C14H14Cl2N2O4 (space group P-1, #2) / r2SCAN+rVV10 / N 2p orbital occupancy per atom: 3.7 / VBM-referenced center of mass of the occupied N 2p partial DOS: -5.59 eV / Cl 3p orbital occupancy per atom: 5.1 / VBM-referenced center of mass of the occupied Cl 3p partial DOS: -2.68 eV